Computed values

crystal  symmetry  case  theory  result
Rb4KNaAu2O2  P4/mmm  -4.5% biaxial strain in the (001) plane, other dimensions held  GGA-PBEsol  mean nearest-neighbour (NN) spacing 2.700 Å; distance from potassium to the closest atom in its first coordination shell 2.584 Å; largest K–ligand distance in the first coordination shell 2.584 Å
Co3PtSi4  R3  +3.38% shear strain between [11-20] and [0001]  GGA-PBEsol  mean nearest-neighbour (NN) spacing 2.337 Å; distance from cobalt to the closest atom in its first coordination shell 2.324 Å; largest Co–ligand distance in the first coordination shell 2.854 Å
T2-V5B2Si  -  +1.6% biaxial strain in the (100) plane, other dimensions held  r²SCAN  mean nearest-neighbour (NN) spacing 2.188 Å; distance from silicon to the closest atom in its first coordination shell 2.478 Å; largest Si–ligand distance in the first coordination shell 2.720 Å
CoIr  R-3m  on the lattice of CoFe  GGA-PBEsol  mean nearest-neighbour (NN) spacing 2.472 Å; mean bond length between the Ir site and its 12 nearest neighbours 2.476 Å
hcp yttrium  -  +2.4% biaxial strain in the (0001) plane, other dimensions held  GGA-PBEsol  mean nearest-neighbour (NN) spacing 3.512 Å; distance from yttrium to the closest atom in its first coordination shell 3.512 Å; largest Y–ligand distance in the first coordination shell 3.679 Å
YFe2Si2  I4/mmm  +2% biaxial strain in the (001) plane, other dimensions held  GGA-PBEsol  mean nearest-neighbour (NN) spacing 2.439 Å; distance from iron to the closest atom in its first coordination shell 2.273 Å; largest Fe–ligand distance in the first coordination shell 2.273 Å
WMo2ReS8  -  sheet, -1.2% biaxial strain in its plane  GGA-PBE  mean nearest-neighbour (NN) spacing 2.394 Å; height difference Δz between the highest and lowest atoms 3.208 Å; distance from molybdenum to the closest atom in its first coordination shell 2.390 Å; largest Mo–ligand distance in the first coordination shell 2.457 Å
AuCu2  I4/mmm  +1% uniaxial strain along [110], other dimensions held  GGA-PBEsol  mean nearest-neighbour (NN) spacing 2.536 Å; distance from copper to the closest atom in its first coordination shell 2.484 Å; largest Cu–ligand distance in the first coordination shell 3.061 Å
Mo3VS8  Pmm2  +1% biaxial strain in the (010) plane, other dimensions held  PBE+D3(BJ)  mean nearest-neighbour (NN) spacing 2.382 Å; distance from vanadium to the closest atom in its first coordination shell 2.346 Å; largest V–ligand distance in the first coordination shell 2.361 Å
Sn2Pb2P2IBr  -  freestanding sheet  GGA-PBEsol  mean nearest-neighbour (NN) spacing 2.714 Å; height difference Δz between the highest and lowest atoms 9.356 Å; unit-cell parameter a 4.202 Å; cell length b 4.786 Å; mean bond length between the Pb site and its 3 nearest neighbours 2.705 Å
BaGeAs2  P3m1  on the lattice of PbGeAs2  PBE+D3(BJ)  mean nearest-neighbour (NN) spacing 2.564 Å; mean bond length between the Ba site and its 3 nearest neighbours 3.028 Å
SnMoS4  P-6m2  +2.4% biaxial strain in the (0001) plane, other dimensions held  rev-vdW-DF2  mean nearest-neighbour (NN) spacing 2.539 Å; distance from tin to the closest atom in its first coordination shell 2.586 Å; largest Sn–ligand distance in the first coordination shell 2.586 Å
ordered Zr0.5Hf0.5O2  R-3m  on the lattice of ZrTiO4  GGA-PBEsol  mean nearest-neighbour (NN) spacing 2.114 Å; mean bond length between the Hf site and its 8 nearest neighbours 2.131 Å
SnSiO4  Pnc2  +3.38% shear strain between [001] and [010]  GGA-PBE  mean nearest-neighbour (NN) spacing 1.769 Å; distance from tin to the closest atom in its first coordination shell 2.031 Å; largest Sn–ligand distance in the first coordination shell 2.157 Å
Ba5SnO6  -  freestanding sheet  GGA-PBE  mean nearest-neighbour (NN) spacing 2.405 Å; height difference Δz between the highest and lowest atoms 2.373 Å; unit-cell parameter a 4.778 Å; cell length b 12.67 Å; mean bond length between the Ba site and its 4 nearest neighbours 2.541 Å
ordered In0.5Ga0.5Sb  P3m1  -3% uniaxial strain along [11-20], other dimensions held  GGA-PBEsol  mean nearest-neighbour (NN) spacing 2.672 Å; distance from antimony to the closest atom in its first coordination shell 2.639 Å; largest Sb–ligand distance in the first coordination shell 2.803 Å